glassy InGaZnO$_4$, O atom (of a hydroxyl; neighbours Ga at 2.01 Å (which has 5 O), Zn at 2.01 Å (4 O), Zn at 2.10 Å (5 O); H at 0.971 Å; 0.97 Å from the defect) at interstitial H (charge +1; as a hydroxyl; nearest metals Ga at 2.4 Å, Zn at 2.4 Å, Zn at 2.5 Å, Zn at 2.8 Å and Ga at 2.9 Å), 1 eV broadening, energies calibrated against the measured ZnO peak by r2SCAN with a full core hole (remark: such values missed their lab check; a learned potential made the glass) => O K-edge XANES onset energy at σ = 0.25 Mb 534.10 eV, absorption-weighted mean photon energy ⟨E⟩ at the O K edge from 528 to 548 eV 539.57 eV, position of the only O K-edge absorption peak 536.5 eV